Simulation summary

We ran HSE on a neutral Tl vacancy in a sheet of Tl2O (36-atom cell) and found that its theoretical maximum gap around the Fermi energy is 1.194 eV and its max. atomic spin moment ms is 0.061 Bohr magnetons.
When neutral V_Sc (site 2 of 3) in monoclinic Sc5Al2N7 (C2/m, #12) (pure-element reservoirs, 42-atom supercell) is calculated with GGA-PBEsol, the defect formation enthalpy ΔHf is 9.1 eV.
We ran HSE06@PBE on BiSb2AsSeTe5 (Cm) (remark: doubtful: the gap is so narrow that the bands may be crossed or inverted) and found that its theoretical bandgap is 0.0 eV.
We ran rSCAN on cubic CaZn3F8 (Pm-3m, #221) (remark: doubtful: it includes the strain energy of another functional's geometry) and found that its formation energy referenced to the Fm-3m phases of CaF2 and ZnF2 is 33.43 meV per atom.
When a neutral Se vacancy in Pb2SSe (R-3m) (28-atom cell) is calculated with GGA-PBE, the mean radial displacement of the defect's first coordination shell (positive outward) is -0.074 angstrom and the max. displacement of host atoms is 0.079 angstrom.
When bcc Cr (110) (22.1 Å thick) is calculated with RPBE (remark: doubtful), the surface energy per unit area is 3.2 J/m2. Measurements on Cr (Im-3m) find a mean surface energy of 2.3 J/m² (at the melting point).
When an isolated sheet of trigonal VSe2 (P-3m1, #164) (4-layer stack) is calculated with PBE+D3(BJ), the cleavage energy is 0.6 J/m2.
We ran r²SCAN+D3(BJ) on a sheet of As2Se3 (C2/m) (1 layer) and found that its average nearest-neighbour interatomic distance is 2.470 angstrom, its thickness d from the bottommost to the topmost atom is 5.939 angstrom, its lattice constant a is 3.720 angstrom and its b lattice parameter is 9.533 angstrom.
We ran GGA-PBEsol on orthorhombic Pt2AgCu3 (010) (Amm2, #38) (3.7 Å thick) and found that its average nearest-neighbour interatomic distance is 2.517 angstrom, its vertical distance between the film's topmost and bottommost nuclei is 2.775 angstrom and its min. internuclear distance is 2.484 angstrom.
When monoclinic LaBa2TaO6 (010) (C2/m, #12) (6.1 Å thick) is calculated with PW91, the VBM depth below vacuum is 4.3 eV.
We ran LAK on cubic NaBaPbReO6 (F-43m, #216) and found that its average volume per atom is 14 Å3/atom.
We ran GGA-PBEsol on hexagonal MoRu (P-6m2, #187) and found that its DOS within ~0.4 eV of EF is 0.941 states/eV per atom.
We ran GGA-PBEsol on Hf2ZrCN2 (I4mm) and found that its lattice constant a is 3.212 angstrom, its cell parameter along the c axis is 13.71 angstrom, its density is 11.46 g/cm³, its average nearest-neighbour interatomic distance is 2.258 angstrom and its min. internuclear distance is 2.229 angstrom.
When orthorhombic Mg6As2BiSb (Fmm2, #42) is calculated with r²SCAN+rVV10 (remark: doubtful: it includes the strain energy of another functional's geometry), the formation enthalpy is -0.5 eV/atom.
We ran GGA-PBE on beta-MoB2 (11-20) (R-3m, #166) (4.5 Å thick) and found that its theoretical bandgap is 0.0 eV. In experiments on bulk MoB2 (hexagonal, P6/mmm), the band gap is 0 eV (metallic, no gap).
We ran GGA-PBEsol on an isolated sheet of SnPbGe6S3Se5 and found that its CBM effective mass is 0.25 m0.